According to r²SCAN, an O atom (bonded to 1 In, 1 Ga and 1 Zn; 3.12 Å from the defect) at an O vacancy holding one H (charge +1; as H on metal; the missing O was bonded to 2 In and 2 Zn; nearest metals Zn at 1.8 Å, Zn at 1.9 Å, In at 2.0 Å, In at 2.6 Å and In at 3.7 Å) in amorphous In-Ga-Zn-O (In:Ga:Zn = 4:2:3) (remark: such values missed their lab check; a learned potential made the glass) has a C_Q(¹⁷O) of 4.55 MHz and an EFG tensor asymmetry of 0.07.